Simulation summary

With harmonic transition-state theory on r2SCAN+rVV10//rev-vdW-DF2, we obtain for ZrHI3* → ZrI3* + H* on the Al-terminated D0₂₃ ZrAl3(110) surface (remark: the same calculation in rev-vdW-DF2 missed its lab check on barriers) a log10 of the forward rate coefficient in s⁻¹ at 200 °C of 7.4, a log10 of the forward rate coefficient in s⁻¹ at 300 °C of 8.5, a log10 of the forward rate coefficient in s⁻¹ at 400 °C of 9.2 and a log10 of the site-normalized backward rate constant in s⁻¹ at unit coverages, 300 °C of 12.2. Calculations on the reaction Al(CH2CHCH2)(N(CH3)2)* → Al(CH2CHCH2)* + N(CH3)2* on Al-terminated NiAl(100) with harmonic transition-state theory on RPBE//rev-vdW-DF2 yield a log10 of the forward rate coefficient in s⁻¹ at 200 °C of 4.8, a log10 of the forward rate coefficient in s⁻¹ at 300 °C of 6.2, a log10 of the forward rate coefficient in s⁻¹ at 400 °C of 7.2 and a log10 of the site-normalized backward rate constant in s⁻¹ at unit coverages, 300 °C of 6.3. Calculations on the reaction Ir(Cp)* + O* → Ir* + cyclo[CH(O)CHCHCHCH]* on Ir(100) with harmonic transition-state theory on optB88-vdW//rev-vdW-DF2 (remark: the same calculation in rev-vdW-DF2 missed its lab check on barriers; the saddle is only one stage's, and another may be higher; DFT didn't follow the whole path; the saddle is mainly another motion than the bond's breaking) yield a base-10 logarithm of the per-site forward rate constant in s⁻¹ at 200 °C and unit coverages of -7.8, a base-10 logarithm of the per-site forward rate constant in s⁻¹ at 300 °C and unit coverages of -4.4, a base-10 logarithm of the per-site forward rate constant in s⁻¹ at 400 °C and unit coverages of -2.1 and a log10 of the site-normalized backward rate constant in s⁻¹ at unit coverages, 300 °C of 3.0. Calculations on HI* dissociation into H* and I* on C2H5-covered Ru(0001) (C2H5 coverage 5.9 nm⁻²) (slab cell with a surface area of 1.02 nm²) with harmonic transition-state theory on optB88-vdW//rev-vdW-DF2 (remark: the same calculation in rev-vdW-DF2 missed its lab check on clean surfaces' barriers; the barrier may be too low, as DFT didn't follow the whole path) yield a log10 of the forward rate coefficient in s⁻¹ at 200 °C of 11.4, a log10 of the forward rate coefficient in s⁻¹ at 300 °C of 11.5, a log10 of the forward rate coefficient in s⁻¹ at 400 °C of 11.5, a log10 of the site-normalized backward rate constant in s⁻¹ at unit coverages, 300 °C of -4.6 and a log10 of the reactive sticking probability at 300 °C, assuming no blocking by the layer of -0.8. With harmonic transition-state theory on r2SCAN+rVV10//rev-vdW-DF2, we obtain for the surface reaction cyclo[CH(SiI2)CHCHCHCH](ads) → Cp(ads) + SiI2(ads) on Si-terminated HfSi(210) (b < c < a setting) (remark: the same calculation in rev-vdW-DF2 missed its lab check on barriers) a log10 of the forward rate coefficient in s⁻¹ at 200 °C of 7.3, a log10 of the forward rate coefficient in s⁻¹ at 300 °C of 8.3, a log10 of the forward rate coefficient in s⁻¹ at 400 °C of 9.0 and a log10 of the site-normalized backward rate constant in s⁻¹ at unit coverages, 300 °C of 5.1. Calculations on the reaction H2* → 2 H* on Mo(321) precovered with 2.4 acac per nm² (1.67 nm² cell, acac: acetylacetonate) with harmonic transition-state theory on rev-vdW-DF2 (remark: this method missed its lab check on clean surfaces' barriers; it may split as it lands) yield a log10 of the forward rate coefficient in s⁻¹ at 200 °C of 13.0, a log10 of the forward rate coefficient in s⁻¹ at 300 °C of 13.1 and a log10 of the forward rate coefficient in s⁻¹ at 400 °C of 13.1. With harmonic transition-state theory on r2SCAN+rVV10//rev-vdW-DF2, we obtain for the reaction Rh(CH2CHCHCH)(Cp)* → Rh(Cp)* + CH2CHCHCH* on Rh(100) (remark: the same calculation in rev-vdW-DF2 missed its lab check on barriers; an adsorbate's ring lies on the surface, and has nearly left its metal; the barrier may be too low, as DFT didn't follow the whole path) a log10 of the forward rate coefficient in s⁻¹ at 200 °C of 2.8, a log10 of the forward rate coefficient in s⁻¹ at 300 °C of 4.7 and a log10 of the forward rate coefficient in s⁻¹ at 400 °C of 6.0. With harmonic transition-state theory on rev-vdW-DF2, we obtain for Mo(CO)5(a) → Mo(CO)4(a) + CO(a) at the Si-terminated Mo5Si3(110) surface (remark: this method missed its lab check on barriers; a ligand is bound by another atom than usual) a log10 of the forward rate coefficient in s⁻¹ at 200 °C of 5.0, a log10 of the forward rate coefficient in s⁻¹ at 300 °C of 6.4 and a log10 of the forward rate coefficient in s⁻¹ at 400 °C of 7.4. Calculations on adsorbed CCCC(CF3)O → adsorbed CCCC(CF2)O + adsorbed F on θ-CuAl2(101) with Al/Cu termination with harmonic transition-state theory on r2SCAN+rVV10//rev-vdW-DF2 (remark: the same calculation in rev-vdW-DF2 missed its lab check on barriers; the surface itself rearranges) yield a log10 of the forward rate coefficient in s⁻¹ at 200 °C of 7.9, a log10 of the forward rate coefficient in s⁻¹ at 300 °C of 8.7, a log10 of the forward rate coefficient in s⁻¹ at 400 °C of 9.4 and a log10 of the site-normalized backward rate constant in s⁻¹ at unit coverages, 300 °C of -1.7. With harmonic transition-state theory on RPBE//rev-vdW-DF2, we obtain for the surface reaction SiBrI_ads → SiI_ads + Br_ads on tetragonal MoSi2(110) terminated by both Mo and Si atoms (remark: no saddle, as the path falls straight to the products) a log10 of the forward rate coefficient in s⁻¹ at 200 °C of 11.6, a log10 of the forward rate coefficient in s⁻¹ at 300 °C of 11.7, a log10 of the forward rate coefficient in s⁻¹ at 400 °C of 11.8 and a log10 of the site-normalized backward rate constant in s⁻¹ at unit coverages, 300 °C of 9.6. Calculations on the reaction Co(tmeda)Cl* → CoCl* + tmeda* on Co/Si-terminated CoSi2(110) (tmeda: tetramethylethylenediamine) with harmonic transition-state theory on RPBE//rev-vdW-DF2 (remark: DFT didn't follow the whole path) yield a log10 of the forward rate coefficient in s⁻¹ at 200 °C of 3.7, a log10 of the forward rate coefficient in s⁻¹ at 300 °C of 5.3, a log10 of the forward rate coefficient in s⁻¹ at 400 °C of 6.4 and a log10 of the site-normalized backward rate constant in s⁻¹ at unit coverages, 300 °C of -0.2. With harmonic transition-state theory on optB88-vdW//rev-vdW-DF2, we obtain for PF(ads) → F(ads) + P(ads) on NiSi(010) with Ni/Si termination (indexed for b < a < c) (remark: the same calculation in rev-vdW-DF2 missed its lab check on barriers) a log10 of the forward rate coefficient in s⁻¹ at 200 °C of 6.0, a log10 of the forward rate coefficient in s⁻¹ at 300 °C of 7.2, a log10 of the forward rate coefficient in s⁻¹ at 400 °C of 8.1 and a log10 of the site-normalized backward rate constant in s⁻¹ at unit coverages, 300 °C of -5.0.